Calculated properties

1. a-InGaZnO4 obtained at a quenching rate of 270 K ps⁻¹, O atom (of those within 4 Å) whose 1s level changes most at an O vacancy (charge 0): r²SCAN (remark: such values missed their lab check; a learned potential made the glass; some sites may ionize in a larger cell; some sites aren't minima in HSE06; some sites include a lasting rearrangement of the glass) mean absolute ¹⁷O NQCC (C_Q) for the 3 sites with a first coordination shell of 2 In and 2 Zn 2.26 MHz, size of the quadrupole coupling C_Q of ¹⁷O (mean over the 4 sites where it's bonded to 3 In) 4.07 MHz, size of the quadrupole coupling C_Q of ¹⁷O (mean over the 3 sites where it's bonded to 1 In, 1 Ga and 1 Zn) 4.95 MHz